Computed values

Au4TiZn (C2/m) by r2SCAN meta-GGA → Ti 3d partial density of states at the Fermi level per eV per Ti atom 1.05, Au 5d partial density of states at the Fermi level per eV per Au atom 0.059, Zn 3d partial density of states at the Fermi level per eV per Zn atom 0.005
CoRhY3 (P2_1/m) by r2SCAN meta-GGA → magnetic moment per atom 0.0 μB/atom
C12H8Br2S (Pc) by r²SCAN+rVV10 shifted to the HSE06 gap → long-wavelength limit of the optical refractive index n∞ 2.00, electronic part of the relative permittivity (εel) 3.99, index of refraction n for 589 nm light 2.15, long-wavelength Δn 0.606, optical anisotropy Δn (589 nm) 0.812, Abbe number Vd 6.7
BC2Y2 (I4/mmm) by r2SCAN meta-GGA → theoretical bandgap energy 0.0 eV
Y3Zn8 (Immm) by r2SCAN meta-GGA → Re(ε) at 633 nm -8.2, imaginary part of the dielectric constant at a wavelength of 633 nm 8.2
AgAl2Y4Zn (R-3m) by r2SCAN meta-GGA → principal component of the electric field gradient at the aluminum site -0.05 ×10²¹ V/m², Al-site field-gradient asymmetry parameter 0.00, size of the Al NMR quadrupolar coupling CQ 0.186 MHz, maximum aluminum nuclear quadrupole resonance (NQR) frequency 0.056 MHz
In4As3Te (I-42m) by r²SCAN+rVV10 → reflectance (λ = 450 nm) 36 %, reflectance (λ = 550 nm) 31 %, reflectance (λ = 633 nm) 24 %, reflectance (λ = 650 nm) 23 %
CaIrGe (Pnma) by r2SCAN meta-GGA → optical absorption per unit volume of a small spherical particle in water between 400 and 700 nm 18 μm²/μm³, optical absorption per unit volume of a small spherical particle in water between 700 and 1350 nm 6.9 μm²/μm³
Pt8Zn2Al (C2/m) by r2SCAN meta-GGA → Pt 5d partial density of states at the Fermi level per eV per Pt atom 0.86, Zn 3d partial density of states at the Fermi level per eV per Zn atom 0.012, Al 3p partial density of states at the Fermi level per eV per Al atom 0.20
Rh2CrSi (I4/mmm) by HSE06 hybrid DFT → theoretical bandgap energy 0.0 eV
B2Ba3Pd7 (R-3m) by r2SCAN meta-GGA → reflectance (λ = 450 nm) 45 %, reflectance (λ = 550 nm) 42 %, reflectance (λ = 633 nm) 45 %, reflectance (λ = 650 nm) 45 %
Br5KLiNp (C2/c) by r²SCAN+rVV10 → hole effective density of states (Nv) at 300 K 2.2e+20 cm⁻³, separation of the two highest valence bands in the VBM spin channel 0.00 eV, energy separation between the spin-up and spin-down valence-band maxima 2.11 eV
Pt2SiY (Cmcm) by r2SCAN meta-GGA → Fermi-level density of states 0.29 per eV per atom
K2Ni3Te4 (Fmmm) by r²SCAN+rVV10 → me*[100] 0.46 m_0, me*[001] 0.60 m_0, electron effective mass me* along the b direction 0.94 m_0
Co2YZr (Amm2) by r²SCAN with spin–orbit coupling → magnetocrystalline anisotropy constant 0.25 MJ/m³, magneto-crystalline anisotropy energy E_MCA 0.059 meV per magnetic atom
sarcopside-type Co3O8P2 by r²SCAN+U → μ0M 0.24 T
Al2Mg2Tm3 (Cmmm) by r2SCAN meta-GGA → mean Bader basin volume V_Bader of Tm 22.8 Å^3, mean Bader basin volume V_Bader of Mg 22.5 Å^3, mean Bader basin volume V_Bader of Al 26.7 Å^3
As7V12 (P-6) by r2SCAN meta-GGA → V 3d partial density of states at the Fermi level per eV per V atom 0.69, As 4s partial density of states at the Fermi level per eV per As atom 0.009, As 4p partial density of states at the Fermi level per eV per As atom 0.073
TaVPd (P4/nmm) by r2SCAN meta-GGA → reflectance dip wavelength 410 nm, reflectivity at the dip wavelength 49 %
BiCa2MnO6 (Cmc2_1) by r²SCAN+U → average net Bader charge per Ca atom 1.62 e, average net Bader charge per Bi atom 1.90 e, average net Bader charge per Mn atom 1.95 e, average net Bader charge per O atom -1.18 e
As2InNaRb2 (Ibam) by r²SCAN+rVV10 shifted to the HSE06 gap → long-wavelength limit of the optical refractive index n∞ 2.67, electronic part of the relative permittivity (εel) 7.11, index of refraction n for 589 nm light 3.15, long-wavelength Δn 0.152, optical anisotropy Δn (589 nm) 0.234, direct-transition absorption onset at α = 1 × 10⁴ cm⁻¹ 1.53 eV
ordered Mg0.5Cd0.5S (I-42d) by r²SCAN shifted to the HSE06 gap → direct-transition absorption onset at α = 1 × 10⁴ cm⁻¹ 3.26 eV, theoretical blueshift of the absorption onset from the bandgap 0.04 eV, direct-transition absorption onset at α = 10 × 10⁴ cm⁻¹ 4.22 eV, direct absorption coefficient at 589 nm 0.00 per μm, ideal solar conversion efficiency of a 0.5 micron thick PV cell without phonon-assisted absorption 2.4 %
Ag8Mg2Zn (Imm2) by r2SCAN meta-GGA → theoretical bandgap energy 0.0 eV
BrI2InSr (Cmcm) by HSE06 hybrid DFT → theoretical direct band gap 3.79 eV, theoretical band gap including spin-orbit coupling 3.39 eV, theoretical min. direct gap (incl. SOC) 3.69 eV